Computed values

When SrCdCu4O6 [Pmm2, No. 25] (+3.6% biaxial strain in the (001) plane, other dimensions held) is calculated with MACE-MPA-0 (machine-learned potential) (remark: without LO-TO splitting), the highest phonon wavenumber at q = 0 (without LO–TO splitting) is 518 cm^-1.

We ran r2SCAN on ZnAlAsSe [R3m, No. 160] (-0.5% biaxial strain in the (0001) plane) and found that its cell volume per atom is 22.6 Å^3/atom.